Simulation summary

With HISS, we obtain for a B interstitial in alpha-quartz SiO₂ in P3₂21 (spin state with total moment 0 μB for defect charge -1 and 1 μB for defect charge -2, metastable form of the defect at charge -2) (remark: such values missed their lab check) a vertical electron photoionization energy of the defect in charge state -2 of 1.95 eV and a vertical luminescence energy for valence-band hole capture, initial defect charge -2 of 7.02 eV. Calculations on a vacant O site next to Ca at the Hf position in m-HfO₂ (at the O site with 3 Hf neighbors (average distance 2.08 Å), spin moment 1 μB in the +1 charge state and 0 μB in the 0 charge state) with DD-r2SCAN (remark: one charge is never the lowest (negative U); the host also self-traps holes; such values missed their lab check) yield a vertical photoionization energy for hole emission from charge state +1 of 2.52 eV. Calculations on Os at the Ga position in monoclinic Ga₂O₃ (at the Ga site with 6 O neighbors (average distance 2.00 Å), spin moment 2 μB in the +1 charge state and 1 μB in the 0 charge state) with HSE06 (remark: such energies were too low in their lab check) yield a vertical electron photoionization energy of the defect in charge state 0 of 1.63 eV.